First-principles data

Electrons in AgMgVO4 (Pnma) was studied in r2SCAN + SOC, where its thermopower at 600 K for a doping level of 1e+18 cm⁻³ equals -794 μV/K, its thermopower at 600 K for a doping level of 1e+19 cm⁻³ equals -596 μV/K, its thermopower at 600 K for a doping level of 1e+20 cm⁻³ equals -400 μV/K and its thermopower at 600 K for a doping level of 1e+21 cm⁻³ equals -216 μV/K.